DFT results

Crystal  Symmetry  Case  Theory  Result
AlHf3Ge5  Amm2  -  r2SCAN meta-GGA  shear modulus 82 GPa; Young's modulus 201 GPa
K2MgS2  Ibam  -  r2SCAN meta-GGA  magnetic moment 0.0 μB/atom
NaIrO2  R-3m  neutral O vacancy  r2SCAN meta-GGA  change of the net moment by a vacancy 0.00 μB
ErCrF6  Fm-3m  -  r²SCAN+U  density 4.18 g/cm³; energy above competing phases 46 meV/atom